When the reaction O-Zr(C5H5)(NMe2)2* + O3 → O-Zr(C5H5)(NMe2)(NMeCH2-OOOH)* (oxidant's insertion; following O-H* + ZrCp(NMe2)3 → O-Zr(C5H5)(NMe2)2* + HNMe2; the grafted Zr is bonded to one O of the surface) on α-cristobalite SiO2(101) surface with a single-silanol density of 4.9 nm⁻² (1.63 nm² cell) is calculated with transition-state theory on HSE06-D3(BJ)//r²SCAN+rVV10 (remark: not checked against measurements; a higher saddle may lie on the way; a lower path may exist; an electron probably moves on adsorption; one determinant describes ozone poorly; the surface has already gained unpaired spins), the log k (base 10, s⁻¹) referenced to the adsorbed state, T = 100 °C is 4.8, the log k (base 10, s⁻¹) referenced to the adsorbed state, T = 200 °C is 6.3, the log k (base 10, s⁻¹) referenced to the adsorbed state, T = 300 °C is 7.3 and the log k (base 10, s⁻¹) referenced to the adsorbed state, T = 400 °C is 8.0.